According to HSE06 on r2SCAN geometries, Ga_i in amorphous Al3O3N (mean over the most stable site of each cell) (remark: not checked against measurements; a learned potential made the glass; charge or spin leaves the guest in some cells; an electronic state is unsure) has a transition level above valence band (+1/0) of 4.21 eV. According to DD-RSH-CAM, interstitial B in Aurivillius-phase SrBi2Ta2O9 [Cmc21] (remark: a lower state may be missing; this method missed its lab check) has a transition level above valence band (+3/+1) of 4.19 eV and a transition level below conduction band (+3/+1) of 0.24 eV. At the DD-RSH-CAM level, barium substituting for tantalum (Ba_Ta) in ferroelectric TaLiO3 shows a transition level above valence band (+3/+1) of 2.40 eV, a transition level below conduction band (+3/+1) of 4.14 eV, a transition level above valence band (+1/-1) of 2.50 eV, a transition level below conduction band (+1/-1) of 4.04 eV, a transition level above valence band (-1/-3) of 3.08 eV and a transition level below conduction band (-1/-3) of 3.47 eV. According to HSE06, iron substituting for titanium (Fe_Ti) in anatase TiO2 [I41/amd] (N↑ − N↓ equivalent to 3 μB at q = +1 and 4 μB at q = 0) (remark: the same atoms are lower as another defect; the host itself traps this carrier about as well) has a transition level above valence band (+1/0) of 0.90 eV and a transition level below conduction band (+1/0) of 2.78 eV. According to DD-r2SCAN, a carbon–sulfur defect pair (C_N–S_N) in wurtzite AlN (ground-state structure at each charge state q) (remark: its two charges lie on unlike sites or axes; not checked against measurements) has a transition level above valence band (+1/0) of 1.92 eV, a pressure coefficient of the transition level's height above the valence band (+1/0) of 3 meV/GPa and a pressure coefficient of the transition level's depth below the conduction band (+1/0) of 41 meV/GPa. At the DD-r2SCAN level, a nitrogen–vacancy defect pair (N_O–v_O) in ZrSiO4 [I41/amd] (ground-state structure at each charge state q) (remark: the spin is unsure; the pair may not be bound; its two charges lie on unlike sites or axes; not checked against measurements) shows a transition level above valence band (-1/-3) of 7.12 eV, a pressure coefficient of the transition level's height above the valence band (-1/-3) of 21 meV/GPa and a pressure coefficient of the transition level's depth below the conduction band (-1/-3) of 6 meV/GPa. At the HSE06 level, the phosphorus interstitial (P_i) in ordered Sc0.125Al0.875N [Cm] (ordered alloy) (remark: a lower state may be missing; not converged with the cell's size; the host's gap may be too narrow; this method missed its lab check) shows a transition level above valence band (0/-1) of 3.22 eV and a transition level below conduction band (0/-1) of 2.13 eV. According to HSE06, rhenium substituting for aluminum (Re_Al) in ordered Ga0.25Al0.75P [P-43m] (ordered alloy) (remark: spin-orbit coupling matters here, and is left out; less sure for a partly filled d or f shell; a charge may not be stable) has a transition level above valence band (+2/+1) of 0.21 eV and a transition level below conduction band (+2/+1) of 2.10 eV. At the r2SCAN level, interstitial O in a-InGaZnO4 cooled at a rate of 270 K ps⁻¹ (at a site where it rests at charge 0 as a peroxide ion, with O bonded to Ga at 1.84 Å, Zn at 2.01 Å, and O bonded to In at 2.13 Å) (remark: a learned potential made the glass; not checked against measurements, and a related check on crystals missed; one site in one model) shows a transition level above valence band (0/-2) of 0.29 eV. At the DD-r2SCAN level, C on Al's site next to C on O's site in alpha-Al2O3 [R-3c] (in its lowest form at each charge) (remark: not checked against measurements) shows a transition level above valence band (0/-1) of 4.72 eV, a pressure coefficient of the transition level's height above the valence band (0/-1) of 2 meV/GPa and a pressure coefficient of the transition level's depth below the conduction band (0/-1) of 49 meV/GPa. According to r2SCAN, a germanium–vacancy defect pair (Ge_Si–v_Si) in 4H-SiC (at two h-type Si lattice sites, spin moment 3 μB in the -1 charge state and 2 μB in the -2 charge state, the -2 state being metastable rather than the lowest-energy form) (remark: the spin is unsure; the pair isn't bound at some charges; this method missed its lab check) has a transition level above valence band (-1/-2) of 2.06 eV and a transition level below conduction band (-1/-2) of 0.55 eV. At the DD-r2SCAN level, Ga on In's site next to a vacancy of In in bixbyite In2O3 [Ia-3] (on the In site with 6 O neighbours at a mean 2.19 Å and the In site with 6 O neighbours at a mean 2.19 Å, net spin 2 μB at charge +1 and 1 μB at charge 0) (remark: the same atoms are lower as another defect) shows a transition level above valence band (+1/0) of 1.41 eV and a transition level below conduction band (+1/0) of 2.11 eV.